First-principles data

| Crystal | Space group | Case | Theory | Remark | Axial ⁹¹Zr hyperfine coupling b (A∥ = a + 2b) [MHz] |
|---|---|---|---|---|---|
| baddeleyite (zirconia) | - | nearest-neighbor H_i–Y_Zr pair, charge -1, spin 1/2, about C1 symmetry, nucleus: Zr with 7 O at 2.03 to 2.29 Å, 3.32 Å from the atom with the most spin | DD-PBE0 on HSE06 geometries | hardly checked against measurements for such a metal; this charge is never the stable one; the orbital term is left out, and may be large; the isotropic part lacks core polarization | -1.46 |
| HZO | Pc | nearest-neighbor Ti_Hf–Mg_Hf pair, polar orthorhombic phase, Hf and Zr in alternate (001) planes, charge -1, spin 1/2, about C1 symmetry, nucleus: Zr with 7 O at 2.03 to 2.29 Å, 2.29 Å from the atom with the most spin | r2SCAN on HSE06 geometries | this charge is never the stable one; the isotropic part lacks core polarization; in a test radical the isotropic part was over 25% off the all-electron value | -0.20 |